Simulation summary

## CuAl2 (space group I4/mcm), Cl trapped at a vacancy of Cu
RPBE on rescaled r²SCAN geometries results
remark: not checked against measurements
log10 of the vacancies per host atom needed to trap half of the Cl (100 °C): -10.6
log10 of the vacancies per host atom needed to trap half of the Cl (400 °C): -6.6
log10 of the vacancies per host atom needed to trap half of the Cl (800 °C): -4.7

## cubic AlIr (space group Pm3̄m), bound Cl–vacancy pair, with the vacancy on the Al site,
r2SCAN meta-GGA results
remark: not checked against measurements; the real crystal is probably full of vacancies, unlike this ideal one; the small cell strains the interstitial, raising its energy
log10 of the vacancies per host atom needed to trap half of the Cl (100 °C): -54.6
log10 of the vacancies per host atom needed to trap half of the Cl (400 °C): -30.3
log10 of the vacancies per host atom needed to trap half of the Cl (800 °C): -19.1